First-principles data

Q: What does mTASK give for AlIrZrBe (F-43m, cubic)?
A: The hole conductivity effective mass (directional harmonic mean) is 0.450 m0.

Q: What does r2SCAN meta-GGA give for Al₂InP₃ (C2/m, monoclinic) (pressure: 0.5 GPa) (remark: doubtful)?
A: The hole conductivity effective mass (directional harmonic mean) is 0.363 m0.

Task: estimate the r2SCAN meta-GGA result for ilmenite-type ZnGeO₃ ([0001], [1-100] shear strain component = +2.25%) (remark: doubtful).
Answer: hole conductivity effective mass (directional harmonic mean) 2.249 m0

Task: estimate the DFT (PBEsol) result for Al₂CdO₄ (Imma, orthorhombic) ((001) plane strained biaxially by +4.5%).
Answer: hole conductivity effective mass (directional harmonic mean) 1.085 m0, strain energy 29.93 meV/atom and ⟨σ∥⟩ (tension positive) 9.355 GPa